PBEsol, with HSE06's band energies run on wurtzite BeSe (space group P63mc) finished: acoustic-phonon contribution to the hole resistivity, to the nearest 5% = 15 %, hole transport relaxation time τ_h = 110 fs, hole mobility μ_h along the tetragonal, trigonal or hexagonal c axis = 160 cm²/Vs, hole mobility along the highest-mobility axis (full matrix elements) = 390 cm²/Vs, absolute value of the Seebeck coefficient S at p = 10¹⁸ cm⁻³ (p-type, same model) = 370 uV/K, hole DOS effective mass from the HSE06 band structure = 0.56 mₑ
r2SCAN meta-GGA run on LiCd₃ (space group P6₃/mmc, #194) finished: ΔH_f = -0.19 eV atom⁻¹
a fit to the RPA's screening (on r2SCAN's bands) run on Cd2Ge2As3P (space group C2) finished: inverse screening length μ = 1.19 Å⁻¹
HSE06 hybrid DFT run on Ag2Al2TeSe3 (space group C2) finished: atomic volume = 26.2 Å³/atom
r2SCAN+rVV10 run on TmMoO₄F (space group P2₁/c, #14), (100) slab finished: surface energy per unit area = 0.76 J/m²
r2SCAN meta-GGA run on ordered Cd₀.₂₅Zn₀.₇₅Se (space group P-43m, #215) finished: density = 5.36 g cm⁻³, energy relative to the most stable decomposition products = 14 meV per atom, E_coh per atom = 2.76 eV atom⁻¹
G0W0 from r2SCAN run on Ti₂Ge (space group P6₃/mmc, #194), start: r²SCAN finished: G0W0 quasiparticle lifetime of electrons 2 eV above the Fermi level = 4.6 fs, G0W0 electron inelastic mean free path at 2 eV = 1.0 nm, inelastic lifetime τ of 2 eV holes in the G0W0 approximation = 4.9 fs, inelastic mean free path (IMFP) of 2 eV holes from G₀W₀ = 1.3 nm, G0W0 electron inelastic mean free path at 5 eV = 0.4 nm
r2SCAN meta-GGA run on BaCuBi (space group P6₃/mmc, #194) finished: ΔH_f = -0.68 eV atom⁻¹
r2SCAN+rVV10 run on Ta₂Se (space group P4/nmm, #129) finished: ΔH_f = -0.54 eV atom⁻¹
Boltzmann equation in the hybrid HSE06 run on TlNbO4 (space group P2/c) finished: fractional contribution of the wave-like channel to κ_ph at T = 300 K (BTE, HSE06 force constants) = 8.83 %, lattice thermal conductivity anisotropy ratio κ_max/κ_min at 300 K (BTE, HSE06) = 2.17, LTC in the most thermally resistive direction at 300 K from the phonon Boltzmann equation at the HSE06 level = 3.04 W/(m·K), average phonon broadening relative to mode frequency at 300 K from the BTE with the HSE06 hybrid functional = 2.54 %, orientationally averaged κ_ph at T = 300 K from the BTE with HSE06 force constants = 4.82 W/(m·K), directionally averaged HSE06 κ_L at 300 K with 20 nm grains = 2.75 W/(m·K)
r2SCAN+rVV10 run on Li2GeF6 (space group P321) finished: bulk modulus = 55 GPa
r2SCAN+rVV10 run on Zn₂TaN₃ (space group Cmc2₁, #36) finished: atomic volume = 12.5 Å³/atom
strained cells' stresses (r2SCAN+rVV10) run on 3R-molybdenum ditelluride, temperature: 900, bands: hse06, carriers: holes, doping: 19 finished: longitudinal modulus C_L as entered in AMSET = 75 GPa
HSE06, on the structure from r2SCAN+U run on Fe9Ga2O12 (space group P-1) finished: ion-clamped dielectric constant = 4.72
r2SCAN meta-GGA run on Zr₂FeCo₃ (space group R-3m, #166) finished: ΔH_f = -0.22 eV atom⁻¹
r2SCAN meta-GGA run on Sr₃Cu₄Zn₄ (space group Immm, #71), (121) slab finished: surface energy per unit area = 0.73 J/m²